Simulation summary

formula; symmetry; system; theory; surface formation energy [J/m^2]
(010) Mo₂TaW surface; Immm; slab thickness = 4.5 Å; EAM (force field); 2.25